Simulation summary

1. lanthanum cobalt phosphide (LaCo₅P₃) (space group #63): r²SCAN ρλ along the worst axis 35.8 ×10⁻¹⁶ Ω m², transport spin polarisation 66 %
2. zirconium cobalt arsenide (Zr₆CoAs₂) (space group #189): r²SCAN ρλ along the worst axis 34.4 ×10⁻¹⁶ Ω m²
3. Pd-Cu-Zn compound Pd₅CuZn₂ (space group #55): r²SCAN ρλ along the worst axis 21.0 ×10⁻¹⁶ Ω m²
4. La2Zn6Si3 (space group P-62m): r²SCAN ρλ along the worst axis 127 ×10⁻¹⁶ Ω m²